First-principles data

We ran r2SCAN ΔSCF on r2SCAN+rVV10 geometries on a C atom (in C5H9O2; bonded to 3 H and C; one of 3 alike) of reacted tBuCOOH (split into C5H9O2 (on Si) and H (on O)) on SiO2 (amorphous, dried, strained and exposed Si, free OH: 1.4/nm²) (0.69 nm⁻² coverage) (remark: not checked against measurements; one small patch, and a learned potential made the glass; the surface is metastable, as it has a lower form; other products may be lower) and found that its core-level C 1s binding-energy shift (relative to C bonded to 3 H and C in gaseous tBuCOOH, a mean over 3 such atoms) is 0.11 eV, its initial-state part of the C 1s shift (relative to C bonded to 3 H and C in gaseous tBuCOOH, a mean over 3 such atoms) is 0.63 eV and its final-state (screening) part of the C 1s shift (relative to C bonded to 3 H and C in gaseous tBuCOOH, a mean over 3 such atoms) is -0.52 eV.
We ran PBEsol ΔSCF on r2SCAN+rVV10 geometries on a C atom (bonded to 3 H and Al; one of 2 alike) of intact adsorbed AlMe3 on fluorinated m-HfO2(-111) slab with 18.3 F atoms per nm² of surface (0.76 nm⁻² coverage) (remark: not checked against measurements; the surface is metastable, as it has a lower form; partly dissociated, with a bond stretched by over 18%; at best metastable, as a reacted form is lower; a bond of the surface opens) and found that its core-level C 1s binding-energy shift (relative to C bonded to 3 H and Al in gaseous AlMe3) is 0.17 eV.
When a complex of an interstitial fluorine atom and a vanadium atom occupying a silicon lattice site in 4H-CSi (4H polytype, charge +2, on the Si site with 4 C at 1.88 to 1.89 Å, atom: C with 1 F at 1.46 Å and 3 Si at 1.87 Å, 1.5 Å from the defect) is calculated with HSE06 ΔSCF on r2SCAN geometries (remark: such values missed their lab check), the core-level C 1s binding-energy shift (relative to the same site in the perfect crystal) is 2.95 eV and the core-level C 1s binding-energy shift (relative to the mean over C's sites in the perfect crystal) is 2.98 eV.
When a C atom (bonded to O and Co, and to 3 Mo of the surface; one of 2 alike) of intact adsorbed Co(CO)3(NO) on bare Mo(110) (coverage 0.89 per nm²) is calculated with RPBE ΔSCF on r2SCAN+rVV10 geometries (remark: not checked against measurements), the core-level C 1s binding-energy shift (relative to C bonded to O and Co in gaseous Co(CO)3(NO), after adding the adsorbate-free surface's work function) is -4.29 eV.
We ran PBEsol ΔSCF on r2SCAN+rVV10 geometries on a C atom (in C9H21O3Ti; bonded to 3 H and C; one of 6 alike) of the adsorbed product of the step O-H* + Ti(OiPr)4 → O-Ti(OiPr)3* + iPrOH on monoclinic ZrO2(001) hydroxylated to 7.5 bridged OH groups/nm² (0.93 nm⁻² coverage) (remark: not checked against measurements; the product may have lower forms) and found that its core-level C 1s binding-energy shift (relative to C bonded to 3 H and C in gaseous Ti(OiPr)4) is -0.50 eV.
We ran PBEsol ΔSCF on r2SCAN+rVV10 geometries on a C atom (bonded to 3 H and Al) of intact adsorbed AlMeCl2 on Ru(0001) with one hcp-bound O atom per four top-layer Ru atoms (2×2 periodicity) (0.99 nm⁻² coverage) (remark: not checked against measurements; the hole is probably overscreened in this small cell) and found that its core-level C 1s binding-energy shift (relative to C bonded to 3 H and Al in gaseous AlMeCl2, after adding the adsorbate-free surface's work function) is -1.39 eV.
We ran PBEsol ΔSCF on r2SCAN+rVV10 geometries on a C atom (bonded to 3 H and N; one of 8 alike) of intact adsorbed Hf(NMe2)4 on β-Si3N4 (10-10) facet functionalized with NH2 at 4.5/nm² and NH at 4.5/nm² (0.76 nm⁻² coverage) (remark: not checked against measurements) and found that its core-level C 1s binding-energy shift (relative to C bonded to 3 H and N in gaseous Hf(NMe2)4, a mean over 8 such atoms) is -1.91 eV.
When a C atom (bonded to 1 O at 1.44 Å and 3 Si at 1.90 to 1.93 Å; 2.5 Å from the defect's centre; 0.1 Å into the 4H-SiC from the interface) at interstitial H (charge +1; 2.1 Å into the 4H-SiC from the interface) in a stack of SiO2 layer on the 4H-SiC(1-100) surface is calculated with r2SCAN ΔSCF on HSE06 geometries (remark: atoms' shifts narrowly missed their lab check; one small model of the interface), the core-level C 1s binding-energy shift (relative to the same atom without the defect) is 1.05 eV.
We ran PBEsol ΔSCF on r2SCAN+rVV10 geometries on a C atom (bonded to 3 C and Ru) of intact adsorbed Ru(EtCp)2 on uncovered (111) face of palladium (0.95 nm⁻² coverage) (remark: not checked against measurements; partly dissociated, with a bond stretched by over 18%) and found that its core-level C 1s binding-energy shift (relative to C bonded to 3 C and Ru in gaseous Ru(EtCp)2, after adding the adsorbate-free surface's work function) is -0.01 eV.
We ran PBEsol ΔSCF on r2SCAN+rVV10 geometries on a C atom (in CH3; bonded to 3 H, and to 3 Rh of the surface) of the adsorbed product of the step NMe2* → NMe* + CH3* (earlier: NMe2 is adsorbed alone) on uncovered (111) face of rhodium (1.01 nm⁻² coverage) (remark: not checked against measurements; the product may have lower forms) and found that its core-level C 1s binding-energy shift (relative to C bonded to 3 H and N in gaseous HNMe2, after adding the adsorbate-free surface's work function) is -1.96 eV.
When a C atom (bonded to 2 C and N) of intact adsorbed aniline on bare amorphous Al2O3 (coverage 0.90 per nm²) is calculated with HSE06 ΔSCF on r2SCAN+rVV10 geometries (remark: not checked against measurements; one small patch, and a learned potential made the glass), the core-level C 1s binding-energy shift (relative to C bonded to N and 2 C in gaseous aniline) is 0.82 eV.
When a C atom (in a molecule with no bond to the surface; bonded to 3 H and N; one of 2 alike) of intact adsorbed 1,3-dimethylimidazol-2-ylidene on OH- and H-passivated Si(100)-2×1 (one of each per dimer, OH lining one side of the row and H the other) (0.85 nm⁻² coverage) is calculated with HSE06 ΔSCF on r2SCAN+rVV10 geometries (remark: not checked against measurements; the surface is metastable, as it has a lower form; at best metastable, as a reacted form is lower), the core-level C 1s binding-energy shift (relative to C bonded to 3 H and N in gaseous IMe) is -0.26 eV.
When a C atom (bonded to H and 2 C, and to Al of the surface) of intact adsorbed CoCp(CO)2 on uncovered (111) face of aluminum (0.91 nm⁻² coverage) is calculated with PBEsol ΔSCF on r2SCAN+rVV10 geometries (remark: not checked against measurements; partly dissociated, with a bond stretched by over 18%), the core-level C 1s binding-energy shift (relative to C bonded to H, 2 C and Co in gaseous CoCp(CO)2, after adding the adsorbate-free surface's work function) is -3.10 eV.
When a C atom (bonded to 3 H and Si; one of 3 alike) of intact adsorbed SiMe3(NMe2) on fluorinated wurtzite ZnO(10-10), with 11.9 F per nm² (coverage 0.75 per nm²) is calculated with r2SCAN ΔSCF on r2SCAN+rVV10 geometries (remark: not checked against measurements; the surface is metastable, as it has a lower form; a bond of the surface opens), the core-level C 1s binding-energy shift (relative to C bonded to 3 H and Si in gaseous SiMe3(NMe2)) is 1.01 eV, the initial-state part of the C 1s shift (relative to C bonded to 3 H and Si in gaseous SiMe3(NMe2)) is 1.82 eV and the final-state (screening) part of the C 1s shift (relative to C bonded to 3 H and Si in gaseous SiMe3(NMe2)) is -0.81 eV.
When a C atom (in CH3; bonded to 3 H, and to 3 Co of the surface) of the adsorbed product of the step OMe* → O* + CH3* (earlier: OMe is adsorbed alone) on bare Co(0001) (coverage 1.19 per nm²) is calculated with RPBE ΔSCF on r2SCAN+rVV10 geometries (remark: not checked against measurements; the product may have lower forms), the core-level C 1s binding-energy shift (relative to C bonded to 3 H and O in gaseous MeOH, after adding the adsorbate-free surface's work function) is -3.95 eV.
When a C atom (in C8H26HfN4; bonded to 3 H and N; one of 8 alike) of reacted Hf(NMe2)4 (turned into C8H26HfN4 (with H2 from the slab, on O)) on AlN(0001) with 0.75 ML OH and 0.25 ML H2O together capping every top Al atom (1.00 nm⁻² coverage) is calculated with HSE06 ΔSCF on r2SCAN+rVV10 geometries (remark: not checked against measurements; the slab has an unscreened polarization field; the surface is metastable, as it has a lower form; other products may be lower), the core-level C 1s binding-energy shift (relative to C bonded to 3 H and N in gaseous Hf(NMe2)4, a mean over 8 such atoms) is 0.70 eV.
We ran HSE06 ΔSCF on r2SCAN+rVV10 geometries on a C atom (in C6H16N2Zr; bonded to 3 H and N; one of 2 alike) of the adsorbed product of the step O-H* + O-Zr(NEtMe)3* → (O)2Zr(NEtMe)2* + HNEtMe (earlier: Zr(NEtMe)4 binds at O-H and loses NEtMe as HNEtMe) on non-crystalline InGaZnO4 carrying 6.9 OH per nm² of surface (0.86 nm⁻² coverage) (remark: not checked against measurements; one small patch, and a learned potential made the glass; the surface is metastable, as it has a lower form; the product may have lower forms) and found that its core-level C 1s binding-energy shift (relative to C bonded to 3 H and N in gaseous Zr(NEtMe)4, a mean over 4 such atoms) is -0.54 eV.
When a C atom (bonded to 3 H and C; one of 3 alike) of intact adsorbed tBuNHNH2 on uncovered (111) face of copper (1.14 nm⁻² coverage) is calculated with r2SCAN ΔSCF on r2SCAN+rVV10 geometries (remark: not checked against measurements; the hole is probably overscreened in this small cell), the core-level C 1s binding-energy shift (relative to C bonded to 3 H and C in gaseous tBuNHNH2, a mean over 3 such atoms, after adding the adsorbate-free surface's work function) is 0.15 eV and the final-state (screening) part of the C 1s shift (relative to C bonded to 3 H and C in gaseous tBuNHNH2, a mean over 3 such atoms, after adding the adsorbate-free surface's work function) is -1.81 eV.
We ran r2SCAN ΔSCF on r2SCAN+rVV10 geometries on a C atom (in CO; bonded to O, and to 4 Ta of the surface) of the adsorbed product of the step Mo(CO)6 → Mo(CO)5* + CO* on uncovered (110) face of tantalum (0.81 nm⁻² coverage) (remark: not checked against measurements; the product may have lower forms) and found that its core-level C 1s binding-energy shift (relative to C bonded to O and Mo in gaseous hexacarbonylmolybdenum, after adding the adsorbate-free surface's work function) is -4.45 eV, its initial-state part of the C 1s shift (relative to C bonded to O and Mo in gaseous hexacarbonylmolybdenum, after adding the adsorbate-free surface's work function) is -0.94 eV and its final-state (screening) part of the C 1s shift (relative to C bonded to O and Mo in gaseous hexacarbonylmolybdenum, after adding the adsorbate-free surface's work function) is -3.51 eV.